First-principles data

[r2SCAN ΔSCF on r2SCAN+rVV10 geometries] bare monoclinic HfO2(-111), C atom (bonded to 3 H and Al; C-Al 1.99 Å) of intact adsorbed AlMe3, coverage 0.76 per nm² (remark: not checked against measurements): chemical shift of the carbon 1s binding energy relative to carbon bound to 3 H and Al in vapour-phase trimethylaluminium = -1.18 eV, C 1s XPS binding energy shift due to initial-state effects, relative to C attached to 3 H and Al in trimethylaluminum (TMA) vapor = 0.08 eV, final-state relaxation contribution to the C 1s BE shift with respect to the C atom bonded to 3 H and Al in the gas-phase trimethylaluminium molecule = -1.26 eV